DFT results

the surface reaction TiCl4(ad) → TiCl3(ad) + Cl(ad) on the Si termination of C54-TiSi2(111) in the presence of 17.6 preadsorbed H atoms per nm² (cell cross-section 1.36 nm^2) was studied in rev-vdW-DF2 (remark: this method missed its lab check on clean surfaces' barriers; the layer has a lower arrangement that the search missed; the barrier may be too high, as the path starts above the reactants' lowest state; the surface itself rearranges; the search may have missed a lower arrangement of the layer; may include a further rebuilding of the surface), where its energy of the transition state relative to the gas-phase reactant equals 0.36 eV.
Within optB88-vdW//rev-vdW-DF2, the reaction AlH3(N(CH3)3)* → AlH2(N(CH3)3)* + H* on Al-terminated θ-CuAl2(001) precovered with 6.2 I per nm² (cell cross-section 1.46 nm^2) (remark: the same calculation in rev-vdW-DF2 missed its lab check on clean surfaces' barriers; any barrier to entering the layer is left out) is found to have an energy of the transition state relative to the gas-phase reactant of -0.50 eV.
Within RPBE//rev-vdW-DF2, the reaction cyclo[C(CH3)(SiCl3)CHCHCHCH]* → cyclo[C(CH3)(SiCl2)CHCHCHCH]* + Cl* on Si-terminated ZrSi2(021) (axes c < a < b) is found to have an energy of the transition state relative to the gas-phase reactant of 1.81 eV.
Within RPBE//rev-vdW-DF2, the reaction Si3H8* → SiH3SiH2SiH2* + H* on Si-terminated PtSi(011) (axes b < a < c) precovered with 4.4 PF3 per nm² (cell cross-section 1.58 nm^2) (remark: the layer has a lower arrangement that the search missed; the search may have missed a lower arrangement of the layer; the saddle is mainly another motion than the bond's breaking) is found to have an energy of the transition state relative to the gas-phase reactant of 1.40 eV.
Within r²SCAN+rVV10//rev-vdW-DF2, Rh(hfac)(CO)2* → Rh(CF3C(O)CC(CF3)O)(CO)2* + H* on Rh(111) + 11.4 Al/nm² (1.57 nm² cell, hfac: hexafluoroacetylacetonate) (remark: the same calculation in rev-vdW-DF2 missed its lab check on clean surfaces' barriers; the layer has a lower arrangement that the search missed; the surface itself rearranges; the layer rearranges into a higher form than its reference, and a lower one may exist; the search may have missed a lower arrangement of the layer; the slab's lower magnetic state isn't used) is found to have an energy of the transition state relative to the gas-phase reactant of -3.78 eV.
Within RPBE//rev-vdW-DF2, the elementary step Al(C2H5)3* → Al(C2H5)2* + C2H5* on Al3Sc(111) (Al/Sc termination) precovered with 2.5 acetylacetonate per nm² (2.03 nm² cell, acac: acetylacetonate) (remark: the layer rearranges into a higher form than its reference, and a lower one may exist; any barrier to entering the layer is left out) is found to have an energy of the transition state relative to the gas-phase reactant of 2.15 eV.
Within rev-vdW-DF2, RuCl4(ad) → RuCl3(ad) + Cl(ad) on RuSi(110) (CsCl prototype, Ru/Si-terminated) with CH3 precoverage 7.2 nm⁻² (cell cross-section 0.97 nm^2) (remark: this method missed its lab check on clean surfaces' barriers; the saddle has no imaginary mode on a rigid slab; the surface itself rearranges; the layer rearranges into a higher form than its reference, and a lower one may exist) is found to have an energy of the transition state relative to the gas-phase reactant of -1.06 eV and an energy of the transition state less that on the clean surface, both relative to the gas of 2.92 eV.
Within r²SCAN+rVV10//rev-vdW-DF2, the reaction HCHO* → HCO* + H* on Mo(110) precovered with 2.7 CH2CHCH2 per nm² (1.12 nm² cell) (remark: the same calculation in rev-vdW-DF2 missed its lab check on clean surfaces' barriers; any barrier to entering the layer is left out) is found to have an energy of the transition state relative to the gas-phase reactant of -2.00 eV.
Within rev-vdW-DF2, Al(N(CH3)2)2(EtCp)(a) → Al(N(CH3)2)(EtCp)(a) + N(CH3)2(a) on aluminum-terminated NiAl(100) (remark: this method missed its lab check) is found to have an energy of the transition state relative to the gas-phase reactant of -3.44 eV.
the decomposition of H2O* into OH* and H* over Ir(211) with MeCp preadsorbed at 1.6 × 10¹⁴ cm⁻² (cell cross-section 1.82 nm^2) was studied in rev-vdW-DF2 (remark: this method missed its lab check on clean surfaces' barriers; any barrier to entering the layer is left out), where its energy of the transition state relative to the gas-phase reactant equals -0.08 eV.
Within optB88-vdW//rev-vdW-DF2, HCN* → CH* + N* on Si-terminated NbSi2(10-12) with 2.0 N nm⁻² preadsorbed (cell cross-section 1.53 nm^2) (remark: the same calculation in rev-vdW-DF2 missed its lab check on clean surfaces' barriers; the surface itself rearranges; the search may have missed a lower arrangement of the layer; any barrier to entering the layer is left out) is found to have an energy of the transition state relative to the gas-phase reactant of -1.09 eV.
Within r²SCAN+rVV10//rev-vdW-DF2, the decomposition of SiHCl3* to SiHCl2* + Cl* over silicon-terminated TaSi2(10-12) with preadsorbed tantalum (17.7 atoms/nm²) (cell cross-section 1.53 nm^2) (remark: the same calculation in rev-vdW-DF2 missed its lab check on clean surfaces' barriers; the layer has a lower arrangement that the search missed; the saddle is mainly another motion than the bond's breaking; further bonds break past the saddle) is found to have an energy of the transition state relative to the gas-phase reactant of -1.03 eV.